| Formula | Symmetry | Method | Result |
|---|---|---|---|
| tetragonal ZrPt3 | I4/mmm | SevenNet-0 (machine-learned potential) | shear modulus (VRH average) 39.52 GPa; polycrystalline Young's modulus (Hill) 111.5 GPa; C11 258.1 GPa; C12 211.8 GPa; C13 177.3 GPa; C33 239.0 GPa |
| tetragonal UPd2Ga2 | I4/mmm | MACE-MPA-0 (machine-learned potential) | shear modulus (VRH average) 19.74 GPa; polycrystalline Young's modulus (Hill) 55.48 GPa; highest phonon frequency at q = 0 for the cell used in the calculation 216.7 cm⁻¹; Hill-averaged Poisson ratio 0.406 |